Computed values

Rh4BiGd3O14 (R-3m) by DFT (r2SCAN) → states at the Fermi level per eV per atom of its element (Gd 5d) 0.031, states at the Fermi level per eV per atom of its element (Gd 4f) 0.007, states at the Fermi level per eV per atom of its element (Bi 6s) 0.21, states at the Fermi level per eV per atom of its element (Bi 6p) 0.020, states at the Fermi level per eV per atom of its element (Rh 4d) 0.55, states at the Fermi level per eV per atom of its element (O 2p) 0.13
Sc3N2S (P63/mmc) by DFT (r2SCAN) → states at the Fermi level per eV per atom of its element (Sc 3d) 0.39, states at the Fermi level per eV per atom of its element (N 2p) 0.024, states at the Fermi level per eV per atom of its element (S 3p) 0.029
Mg3Ti3In2 (Amm2) by DFT (r2SCAN) → states at the Fermi level per eV per atom of its element (Ti 3d) 0.67, states at the Fermi level per eV per atom of its element (In 5s) 0.011, states at the Fermi level per eV per atom of its element (In 5p) 0.23
FeZnAl2 (P4/mmm) by DFT (r2SCAN) → states at the Fermi level per eV per atom of its element (Fe 3d) 0.45, states at the Fermi level per eV per atom of its element (Zn 3d) 0.010, states at the Fermi level per eV per atom of its element (Al 3p) 0.14